Calculated properties

crystal & space group & case & functional & remark & result \\
\hline
hexagonal La(OH)3 & P63/m & conduction electrons & HSE06 + spin-orbit coupling & - & Seebeck coefficient at 300 K (doping 1e+18 per cm³) -429 μV/K; Seebeck coefficient at 300 K (doping 1e+19 per cm³) -236 μV/K; Seebeck coefficient at 300 K (doping 1e+20 per cm³) -82 μV/K; Seebeck coefficient at 300 K (doping 1e+21 per cm³) -18 μV/K \\
InS & I4/mmm & hole-type charge carriers & r2SCAN + spin-orbit coupling & The undoped crystal's own electrons and holes change the coefficient by 10 μV/K or more up to 10¹⁹ per cm³ at 600 K and up to 10²⁰ at 900 K, and the second set's often at heavier doping and lower temperature too. Those values, of which some even have their sign reversed, hang on the gap, and on giving electrons and holes the same relaxation time. r2SCAN usually makes a gap too narrow. HSE06 gives these bands a gap of 0.63 eV & Seebeck coefficient at 600 K (doping 1e+18 per cm³) 76 μV/K; Seebeck coefficient at 600 K (doping 1e+19 per cm³) 299 μV/K; Seebeck coefficient at 600 K (doping 1e+20 per cm³) 179 μV/K; Seebeck coefficient at 600 K (doping 1e+21 per cm³) 75 μV/K \\